Simulation summary

When Sr₂PtAu₃Ga₄ (space group P-4m2) is calculated with r2SCAN, the formation energy is -0.70 eV/atom. When Ba₂Ag₅Au₃ (space group Ibam) is calculated with r2SCAN, the formation energy is -0.36 eV/atom. When ScCrPoO6 (space group P-31c) is calculated with r2SCAN, the formation energy is -2.04 eV/atom. When TaRuAs (space group Pnma) is calculated with r2SCAN, the formation energy is -0.44 eV/atom. We ran r2SCAN on VPt12Zn3 (space group P4/mmm) and found that its formation energy is -0.43 eV/atom. We ran r2SCAN+rVV10 on C₇H₆ClNS (space group P2₁/c) and found that its formation energy is -0.06 eV/atom. When C₁₂H₆O₃ (space group C2/c) is calculated with r2SCAN+rVV10, the formation energy is -0.09 eV/atom. We ran r2SCAN on ordered BaAg₂Sn₁.₅Ge₀.₅ (space group P-4m2) and found that its formation energy is -0.36 eV/atom. When Ba₆Ca₃Mg (space group P2₁/m) is calculated with r2SCAN, the formation energy is -0.01 eV/atom. When AcPtGeO₆ (space group P312) is calculated with r2SCAN, the formation energy is -1.90 eV/atom. When Au2Sb3 (space group R-3m) is calculated with r2SCAN, the formation energy is -0.01 eV/atom. We ran r2SCAN on ordered SrCuSb₀.₅P₀.₅ (space group P-6m2) and found that its formation energy is -0.84 eV/atom. We ran r2SCAN on Ti₃NiO (space group Cmcm) and found that its formation energy is -1.38 eV/atom. When Sr₂AgGa₅ (space group Cmcm) is calculated with r2SCAN, the formation energy is -0.44 eV/atom. When Li₂ScNpTe₄ (space group P2/m) is calculated with r2SCAN+rVV10, the formation energy is -1.32 eV/atom. We ran r2SCAN+rVV10 on La₈Ge₃Te₄S (space group R-3m) and found that its formation energy is -1.68 eV/atom. When C₂H₉MnNO₇P₂ (space group Cc) is calculated with r2SCAN+U+rVV10, the formation energy is -1.21 eV/atom. We ran r2SCAN on LiB(OH)₄ (space group Pbca) and found that its formation energy is -1.66 eV/atom. Measurements on it find a formation enthalpy of -1627.5 kJ/mol. When Zr₄CON₂ (space group P2/m) is calculated with r2SCAN, the formation energy is -1.94 eV/atom. When ordered Cs₀.₇₅Na₀.₂₅Si (space group Cmcm) is calculated with r2SCAN, the formation energy is -0.14 eV/atom. When Hg₂RhV₂S₆ (space group C2/m) is calculated with r2SCAN+rVV10, the formation energy is -0.67 eV/atom. We ran r2SCAN+rVV10 on KCdSbCl₆ (space group P312) and found that its formation energy is -1.46 eV/atom. We ran r2SCAN on MgTaRh₂ (space group P4/mmm) and found that its formation energy is -0.60 eV/atom. We ran r2SCAN on Rb₆Ag₂O (space group P6₃mc) and found that its formation energy is -0.29 eV/atom.